DFT results

crystal, system, functional, remark, result
breakup of the free negative ion OsOCl2⁻ into OsOCl⁻ and Cl fragments, -, ωB97M-V//ωB97X-D3(BJ), not checked against measurements; spin-contaminated, dissociation energy at 0 K 3.86 eV
ZrO2 in the amorphous state, "reaction Zr-O + HCl → Zr-Cl + H-O of one molecule with one Zr-O bond, at one 2 Å bond picked for a low transition state, with the attacked Zr bonded to 6 O, and the leaving O to 2 Zr at an angle of 146° to the bond, before the molecule comes", r²SCAN+rVV10, a learned potential made the glass, Bader charge of the attacked Zr 2.64 e; Bader charge of the leaving O -1.28 e
gaseous NiCl2(AsH3)⁺, cation of: (arsine)dichloronickel, ωB97M-V//ωB97X-D3(BJ), -, ground-state spin multiplicity 2
a-Si3N4 with 4.3 NH2/nm² and 4.3 NH/nm², "bis(acetylacetonato)dioxomolybdenum adsorbed on a full inhibitor layer of acetylacetone (enol) (bound by Hacac + NH2* → C5H7O2* + NH3; 3.4 per nm²), less one molecule per cell,, 1.16 nm² cell", transition-state theory on HSE06-D3(BJ)//r²SCAN+rVV10, not checked against measurements; crowded by its periodic images; one patch of a glass that a learned potential made; the slab has a lower form; with estimated vibrations, Arrhenius activation energy of molecular desorption (250 °C) 1.04 eV; log10 of the rate constant of molecular desorption in s⁻¹ (150 °C) 6.2; log10 of the rate constant of molecular desorption in s⁻¹ (250 °C) 8.6; log10 of the rate constant of molecular desorption in s⁻¹ (350 °C) 10.2
reaction Al(N(CH3)2)* → Al* + N(CH3)2* on Al/Ni-terminated NiAl(110) precovered with 6.4 O per nm², 0.94 nm² cell, r²SCAN+rVV10//rev-vdW-DF2, the same calculation in rev-vdW-DF2 missed its lab check on clean surfaces' barriers; the surface itself rearranges; the search may have missed a lower arrangement of the layer, "activation barrier from the adsorbed reactant 1.83 eV; reverse activation barrier from the separately adsorbed products 0.85 eV; energy of the transition state less that on the clean surface, both relative to the gas -0.37 eV"
amorphous HfO2 between TiN(001) electrodes with 5.2 more O per nm², Ti atom (bonded to 1 C at 1.99 Å and 5 N at 2.09 to 2.32 Å; bonded to the added C; 2.0 Å into the electrode from the electrode's outer plane) at interstitial C (in the electrode's outer plane) in a stack, r²SCAN ΔSCF, "atoms' shifts narrowly missed their lab check; one small model of the interface; the stack has a lower, rebuilt form; includes a wider rearrangement of the stack; atoms move off their sites", "core-level Ti 2p3/2 binding energy (from the Fermi level, calibrated to one measured line) 455.05 eV; core-level Ti 2p binding-energy shift (relative to the mean line inside the electrode without the defect) 0.00 eV"
a 4-atom Ru cluster on α-cristobalite SiO2(101) with 4.9 NH2 per nm², unreacted with the surface, DFT-PBEsol, "the same calculation in r2SCAN+rVV10 missed its lab check; may include a change of the surface itself; the surface is metastable, as it has a lower form; the flat form isn't level", energy of the heaped or upright form less the flat-lying form 0.06 eV
supported Al_5 cluster on a single layer of WS2, unreacted with the surface, r²SCAN+rVV10, "this method missed its lab check; a larger cell may hold a lower, longer shape", energy of the heaped or upright form less the flat-lying form 0.01 eV